Crystal  Symmetry  Theory  Result
GaAlTe$_{3}$  Cc, No. 9  HSE06  computed smallest direct gap 1.83 eV
La$_{3}$GaO$_{6}$  Cmc2$_{1}$, No. 36  r2SCAN with the gap of HSE06, with independent particles  maximum principal index of refraction at λ = 532 nm 2.00